DFT results

PBEsol run on CrFe3Sb4 (P-3m1), In_Sb (next to 3 Cr and 3 Fe), 1-in-16 replacement finished: DOS within ~0.4 eV of EF = 0.992 states/eV per atom, electron spin polarization in an energy window around EF = -22.52 %, total magnetization of the cell = 21.92 μB, maximum atom-resolved spin moment = 2.604 μB
HSE06 run on Al7P5As2 (R3m), Te_As (site 1 of 2), 1-in-8 replacement (remark: doubtful: it includes the strain energy of another functional's geometry) finished: ΔE_sub = 1.5 eV
SevenNet-0 (machine-learned potential) run on MgPbSSe (P-6m2) finished: C11 = 70.82 GPa, C12 = 50.08 GPa, C13 = 39.13 GPa, C33 = 124.3 GPa, C44 = -11.68 GPa
LDA run on tetragonal SiS2 (I-42d), Ga substituting for Si, 1 in 8 (remark: doubtful: the moment doesn't fit the electron count, so bands are partly filled on this k-mesh) finished: total magnetization of the cell = 0.662 μB, maximum atom-resolved spin moment = 0.046 μB